DFT results

With DFT-r2SCAN, we obtain for rubidium tetratitanate (space group #12) a ΔE(VB1–VB2) of 0.00 eV. With r2SCAN+rVV10, we obtain for CaCdCl4 (space group P2/m) an electron effective mass me* at 10° from a of 0.43 m_e, an electron effective mass along [010] of 0.44 m_e and an effective mass of electrons at an angle of 10° to the normal of the ab plane of 0.73 m_e. With r2SCAN+U, we obtain for Ba4Fe3O10 (space group #139) a Ba 5d partial density of states at the Fermi level per eV per Ba atom of 0.004, a Fe 3d partial density of states at the Fermi level per eV per Fe atom of 0.11 and an O 2p partial density of states at the Fermi level per eV per O atom of 0.16. Calculations on SrAu4Ga4 (space group #137) with DFT-r2SCAN yield a density of states at the Fermi level with spin-orbit coupling of 0.35 per eV per atom.